Computed values

When Ir2FeZn in Fm-3m is calculated with LDA, the DOS within ~0.2 eV of EF is 0.654 states/eV per atom, the average Fermi velocity is 3.529 10⁵ m/s, the spin polarisation near the Fermi level is 49.55 % and the largest atomic spin magnetic moment is 2.958 μ_B.
When CsZnP in P-6m2 (-0.8% uniaxial strain along [1-100]) is calculated with r2SCAN, the calculated minimum direct band gap is 1.156 eV.
When Cd6S2SeTe3 in P3m1 (biaxially strained by -2.4% in the (10-10) plane) is calculated with PET-MAD-S 1.6+D3(BJ) (machine-learned potential), the mean atomic volume is 29.4 Å³ per atom.
We ran r2SCAN on VGaPb4O8 in Cmmm (under 2 GPa pressure) (remark: doubtful) and found that its electron effective mass m* is 1.48 mₑ.
When Cu9Zn2Ge in P4/mmm is calculated with WC, the calculated band-gap energy is 0.00 eV.
We ran PBEsol on Al3Mn3SiGe2 in Amm2 and found that its formation energy per atom is -0.32 eV/atom.
When Nb3ZrSi2 in Fmm2 is calculated with v2-sregTM, the DOS within ~0.2 eV of EF is 0.661 states/eV per atom.
When TiCoNi2 in P4/mmm (on the lattice of TiNi2Pd) is calculated with LAK (remark: doubtful), the calculated band-gap energy is 0.00 eV.
When cubic TiS2 (shear strain of +2.25% between the [001] and [110] directions) is calculated with r2SCAN, the mean nearest-neighbour distance is 2.425 angstrom, the smallest first-neighbour distance of titanium is 2.421 angstrom and the d_max from Ti to its first coordination shell is 2.435 angstrom.
When Ti2Si2WC5 in P3m1 is calculated with HSE12s, the calculated band-gap energy is 0.00 eV.
We ran GW (G₀W₀@HSE06) on Mn3As2O8 in P-1 (remark: not the ground state) and found that its calculated band-gap energy is 3.97 eV.
When Ti2Mn2VFeAl2 in P-4m2 is calculated with HLE17 (remark: doubtful), the DOS within ~0.2 eV of EF is 0.641 states/eV per atom, the spin polarisation near the Fermi level is -31.68 % and the largest atomic spin magnetic moment is 3.574 μ_B.
When Pd4Sr2As3Sb in P-4m2 is calculated with PET-OMat-S (machine-learned potential) (remark: without LO-TO splitting), the highest Γ-point phonon frequency is 197 cm⁻¹.
We ran r2SCAN+rVV10 on SiSb2Te4 in R-3m (R-3m ordering, 40% unlike pairs) and found that its calculated band-gap energy is 0.19 eV.
When TaZrSe2 in P63/mmc is calculated with AM05, the formation energy per atom is -0.54 eV/atom.
When SnAg4SiS6 in Cm (shear strain of +4.5% between the [100] and [010] directions) is calculated with PET-MAD-S 1.6 (machine-learned potential), the elastic strain energy is 1.640 meV per atom and the σ_shear is 0.543 GPa.